DFT results

| Formula | System | Theory | Remark | Result |
|---|---|---|---|---|
| corundum (aluminum(III) oxide) | La_{Al}–F_{O} pair, charge -1, atom: F with 2 Al at 1.81 to 2.03 Å, 4 O at 2.17 to 2.29 Å and 1 La at 2.33 Å, part of the defect | DFT (r2SCAN) | - | ground-state q_Bader(F) -0.92 e |
| surface-fluorinated monoclinic HfO2(001) bearing 7.6 bridging fluorine atoms per square nanometer | F atom (bonded to B) of intact adsorbed BF3, coverage 0.95 per nm² | r²SCAN on r²SCAN+rVV10 geometries | one of several forms of this termination; the surface is metastable, as it has a lower form | ground-state partial charge on F from Bader analysis -0.83 e; atoms-in-molecules (AIM) charge on F with the core vacancy present and its charge counted 0.01 e; extra electrons in the adsorbate's Bader volumes with the core hole relative to the ground state (overestimate of charge transfer) 0.15 |